Calculated properties

NaTlBaO<sub>3</sub> in #15
functional: r²SCAN
formation energy: -1.73 eV per atom